First-principles data

Q: What does DFT-r2SCAN give for Be₃ZnSe₄ in #121?
A: The magnetic moment per atom is 0.00 μB per atom.

Q: What does DFT-r2SCAN give for Sc3TaN4 in Cmmm?
A: The magnetic moment per atom is 0.00 μB per atom.

Q: What does DFT-r2SCAN give for SnRhY in #189?
A: The magnetic moment per atom is 0.00 μB per atom.

Task: estimate the r2SCAN+rVV10 result for MgGe₄Te₅ in #79.
Answer: magnetic moment per atom 0.00 μB per atom

Q: What does r2SCAN+U give for WSr₃O₆ in #14?
A: The magnetic moment per atom is 0.00 μB per atom.

Task: estimate the r2SCAN+rVV10 result for Ag3CuSi2Te6 in P1.
Answer: magnetic moment per atom 0.00 μB per atom

Q: What does DFT-r2SCAN give for BeAcSi in #194?
A: The magnetic moment per atom is 0.20 μB per atom.

Task: estimate the rev-vdW-DF2 result for Rb₄Sr₃BiC₄O₁₂SF₃ in #25.
Answer: magnetic moment per atom 0.00 μB per atom

Q: What does r2SCAN+rVV10 give for Ba₂GeTe in #63?
A: The magnetic moment per atom is 0.00 μB per atom.

Task: estimate the DFT-HSE06 result for ordered Ga₀.₇₅Al₀.₂₅N in #186.
Answer: magnetic moment per atom 0.00 μB per atom

Q: What does r2SCAN+rVV10 give for Nb₃TeI₃Cl₄ in #156?
A: The magnetic moment per atom is 0.00 μB per atom.

Task: estimate the r2SCAN+rVV10 result for Lu₃Sb₂Te₃ in #139.
Answer: magnetic moment per atom 0.00 μB per atom